CsKCdPb [P2₁/m, #11], carriers: electrons; a model fitted to full electron-phonon transport (PBEsol, on bands fitted to HSE06's, with spin-orbit coupling); highest direction-averaged electron power factor (PF), modelled by a fit to full matrix elements 12 μW/(cm K²)
CuAu-ordered CuGaS₂ [P-4m2, #115], carriers: electrons; a model fitted to full electron-phonon transport (PBEsol, on bands fitted to HSE06's, with spin-orbit coupling); highest direction-averaged electron power factor (PF), modelled by a fit to full matrix elements 9.3 μW/(cm K²)